HSEsol gives the (10-11) facet of intermetallic Sr4In2Ga (R-3m) (4.8 Å film) a workfunction of 2.4 eV.